Simulation summary

| compound | symmetry | case | theory | work function φ [eV] |
|---|---|---|---|---|
| (101) Al4Ba surface | I4/mmm, no. 139 | terminated by Al over Al and Al | r2SCAN | 4.44 |
| (001) BaPd2Sb2 surface | I4/mmm, no. 139 | terminated by Sb over 2 Pd | r2SCAN+rVV10 | 4.69 |
| (110) Cr2Zr surface | Cmcm, no. 63 | terminated by Zr2Cr over 2 Cr | r2SCAN | 3.77 |
| (010) Au4Sb2Sr3 surface | C2/m, no. 12 | terminated by Au4Sb2Sr3 over Au4Sb2Sr3 | r2SCAN+rVV10 | 3.63 |
| SrMgAu2Ga | I-4m2 | (001) surface, ending in half a plane of Sr over Au | r2SCAN | 2.08 |
| (001) Ba2C5Ca2Ni3 surface | C2/m, no. 12 | terminated by Ba over C | r2SCAN | 1.28 |
| (001) Ni3Sn surface | Pmmn, no. 59 | terminated by Sn over Ni | r2SCAN | 4.70 |
| (100) MgCu4Sn-type MgNi4Y surface | - | terminated by Mg over 2 Ni | r2SCAN | 3.76 |